At the ωB97X-D3(BJ) level, gaseous Ta(NtBu)(NMe2)3 (name: (tert-butylimido)tris(dimethylamido)tantalum) shows a Hirshfeld atomic charge of Ta of 0.67 e, a q_Hirshfeld(NtBu) of -0.29 e and a Hirshfeld partial charge on each N(CH3)2 ligand of -0.13 e.
At the ωB97X-D3(BJ) level, gaseous Ta(iPr)F4 (name: tetrafluoro(isopropyl)tantalum) shows a Hirshfeld atomic charge of Ta of 0.90 e, a Hirshfeld charge on the isopropyl group of 0.00 e, a Hirshfeld q_min(F) of -0.24 e and a highest Hirshfeld charge on any F atom of -0.22 e.
At the ωB97X-D3(BJ) level, gaseous TaF4Cl⁻ (doublet, anion of: chlorotetrafluorotantalum) shows a Hirshfeld atomic charge of Ta of 0.61 e, a Hirshfeld q_min(F) of -0.35 e, a highest Hirshfeld charge on any F atom of -0.27 e, a Hirshfeld atomic charge of Cl of -0.40 e, a spin population (Hirshfeld) of the tantalum atom of 0.80 and a lowest Hirshfeld spin population among the fluorine atoms of 0.00.
At the ωB97X-D3(BJ) level, gaseous Ta(NEt)H3 (name: (ethylimido)trihydridotantalum) shows a Hirshfeld atomic charge of Ta of 0.64 e, a Hirshfeld charge on the ethylimido ligand of -0.19 e and a Hirshfeld charge q per single-atom H ligand on the central Ta of -0.15 e.
According to ωB97X-D3(BJ), gaseous TaCl4(OH)⁺ (doublet, cation of: tetrachloro(hydroxo)tantalum) has a Hirshfeld atomic charge of Ta of 0.75 e, a Hirshfeld q_min(Cl) of 0.02 e, a highest Hirshfeld charge on any Cl atom of 0.10 e, a Hirshfeld charge of the hydroxo ligand of 0.02 e, a spin population (Hirshfeld) of the tantalum atom of 0.01 and a lowest Hirshfeld spin population among the chlorine atoms of 0.00.
At the ωB97X-D3(BJ) level, gaseous Ta(OMe)3 (name: trimethoxotantalum) shows a Hirshfeld atomic charge of Ta of 0.39 e and a net Hirshfeld charge per methoxo group of -0.13 e.
At the ωB97X-D3(BJ) level, gaseous Ta(OEt)2⁻ (triplet, anion of: diethoxotantalum) (remark: a ground state's spin is unsure) shows a Hirshfeld atomic charge of Ta of -0.30 e, a Hirshfeld charge on each ethoxo ligand of -0.35 e, a spin population (Hirshfeld) of the tantalum atom of 2.00 and a Hirshfeld spin population on each ethoxo ligand of 0.
According to ωB97X-D3(BJ), gaseous TaF2(NH2) (name: amidodifluorotantalum) has a Hirshfeld atomic charge of Ta of 0.49 e, a q_Hirshfeld per F atom of -0.22 e and an amido ligand charge (Hirshfeld) of -0.05 e.
At the ωB97X-D3(BJ) level, gaseous Ta(OMe)3⁻ (doublet, anion of: trimethoxotantalum) (remark: the ion is at best metastable) shows a Hirshfeld atomic charge of Ta of 0.05 e, a lowest Hirshfeld group charge among the methoxy ligands of -0.38 e, a maximum methoxo ligand charge (Hirshfeld) of -0.33 e, a spin population (Hirshfeld) of the tantalum atom of 0.92, a lowest net spin population on one methoxy moiety from Hirshfeld partitioning of 0.01 and a maximum Hirshfeld spin population on a single methoxide ligand of 0.07.
According to ωB97X-D3(BJ), gaseous TaHCl (name: chlorohydridotantalum) (remark: a ground state's spin is unsure) has a Hirshfeld atomic charge of Ta of 0.35 e, a Hirshfeld atomic charge of H of -0.17 e, a Hirshfeld atomic charge of Cl of -0.18 e, a spin population (Hirshfeld) of the tantalum atom of 2.92, a spin population (Hirshfeld) of the hydrogen atom of 0.03 and a spin population (Hirshfeld) of the chlorine atom of 0.05.
According to ωB97X-D3(BJ), gaseous TaF3(NH2)⁺ (singlet, cation of: amidotrifluorotantalum) has a Hirshfeld atomic charge of Ta of 1.25 e, a q_Hirshfeld per F atom of -0.12 e and an amido ligand charge (Hirshfeld) of 0.13 e.
According to ωB97X-D3(BJ), gaseous Ta(iPr)Cl4⁺ (doublet, cation of: tetrachloro(isopropyl)tantalum) has a Hirshfeld atomic charge of Ta of 0.69 e, a Hirshfeld charge on the isopropyl group of 0.26 e, a q_Hirshfeld per Cl atom of 0.01 e, a spin population (Hirshfeld) of the tantalum atom of 0.15, a Hirshfeld spin population on the isopropyl ligand of 0.75 and a Hirshfeld spin population on each Cl atom of 0.01.
At the ωB97X-D3(BJ) level, gaseous TaCl4(NMe2) (name: tetrachloro(dimethylamido)tantalum) shows a Hirshfeld atomic charge of Ta of 0.63 e, a Hirshfeld q_min(Cl) of -0.20 e, a highest Hirshfeld charge on any Cl atom of -0.16 e and a q_Hirshfeld(NMe2) of 0.09 e.
According to ωB97X-D3(BJ), gaseous TaClBr2⁻ (quartet, anion of: dibromochlorotantalum) has a Hirshfeld atomic charge of Ta of 0.04 e, a Hirshfeld atomic charge of Cl of -0.34 e, a q_Hirshfeld per Br atom of -0.35 e, a spin population (Hirshfeld) of the tantalum atom of 2.65, a spin population (Hirshfeld) of the chlorine atom of 0.11 and a Hirshfeld spin population on each Br atom of 0.12.
According to ωB97X-D3(BJ), gaseous Ta(NEtMe)3 (name: tris(ethylmethylamido)tantalum) has a Hirshfeld atomic charge of Ta of 0.29 e, a least positive Hirshfeld charge on one ethylmethylamido ligand of -0.11 e and a most positive Hirshfeld charge on one ethylmethylamido ligand of -0.09 e.
According to ωB97X-D3(BJ), gaseous TaCl(NH2)⁻ (triplet, anion of: amidochlorotantalum) (remark: a ground state's spin is unsure) has a Hirshfeld atomic charge of Ta of -0.35 e, a Hirshfeld atomic charge of Cl of -0.37 e, an amido ligand charge (Hirshfeld) of -0.28 e, a spin population (Hirshfeld) of the tantalum atom of 1.99, a spin population (Hirshfeld) of the chlorine atom of 0.01 and a Hirshfeld spin on NH2 of 0.00.